AgYS2 (space group C2) / PBEsol / direction-averaged hole mass m_h (harmonic mean) 0.587 m₀ / Hill-averaged shear modulus G_H 27.29 GPa / E_VRH 73.15 GPa / ν_VRH 0.340 / isotropic aggregate V_P 4.698 km/s
AgSrSi (space group P63/mmc) / optPBE-vdW / atomic volume 26 Å^3/atom
WPbCa2O6 (space group C2/m) / LDA (remark: doubtful: it includes the strain energy of another functional's geometry) / E_mix (ref. Ca3WO6 and Pb3WO6, both C2/m) 58.15 meV/atom
GeSiCSn (space group Cc) / r2SCAN / calculated smallest valence-to-conduction band gap at the same k-point 0.220 eV
SnTeSe (space group Pmn21) / r2SCAN / atomic volume 32 Å^3/atom
YLaSeS (space group R3m) / PBEsol / room-temperature resistivity 26 micro-ohm cm
AgCuLa2Cd2P4 (space group Cm), at the lattice parameters of Mg2La2CuAgP4 / r2SCAN / calculated smallest valence-to-conduction band gap at the same k-point 0.609 eV
ordered PbZnS0.5Te1.5 (space group Pm) / r2SCAN / direction-averaged hole mass m_h (harmonic mean) 0.422 m₀
AlNi4Y (space group Cmmm) / r2SCAN / D(E) averaged from about 0.2 eV below to about 0.2 eV above E_F 0.537 states/eV per atom
PbAlO3 (space group P-31m) / MS-PBEl (remark: doubtful: the gap is so narrow that the bands may be inverted) / electron effective mass 0.08 m₀
TaAs2 (space group P6222), at 10 GPa / LAK / D(E) averaged from about 0.2 eV below to about 0.2 eV above E_F 0.469 states/eV per atom
LuTiSn (space group P4/nmm) / r2SCAN / out-of-plane (c-axis) ρλ product 43.07 10⁻¹⁶ Ω m²